Calculated properties

With r2SCAN, we obtain for C2 V1 Zr1 (space group P4/mmm, no. 123) a volume per atom of 11.1 Å³/atom.